formula & system & functional & remark & O K-edge onset energy relative to that of the same atom in the defect-free cell [eV] & centre-of-gravity shift of the O K-edge absorption spectrum with respect to the same atom in the defect-free cell [eV] \\
\hline
a-InGaZnO₄ obtained at a quenching rate of 270 K ps⁻¹ & O atom (of a hydroxyl; neighbours Zn at 2.09 Å (which has 4 O), In at 2.18 Å (5 O), In at 2.23 Å (5 O); H at 1.027 Å; 1.03 Å from the defect) at interstitial H (charge +1; as a hydroxyl; nearest metals In at 2.4 Å, In at 2.6 Å, Zn at 2.8 Å, Zn at 2.8 Å and Ga at 2.8 Å) & r²SCAN with half a core hole & such values missed their lab check; a learned potential made the glass & 1.86 & 1.28 \\